With r2SCAN ΔSCF on r2SCAN+rVV10 geometries, we obtain for a surface O atom (bonded to H and 2 Zn; accepting an H bond from O; 0.2 Å above the adsorbate-free surface's top heavy atom) beside intact adsorbed SiF4 on (0001)-oriented wurtzite-phase ZnO, surface-hydroxylated to 5.6 bridging OH groups/nm² (θ = 0.92 nm⁻²) (remark: its lab check passed, but had no case like this; the slab has an unscreened polarization field; a bond of the surface opens) a final-state (screening) contribution to the O 1s binding energy shift from the substrate line of 1.09 eV.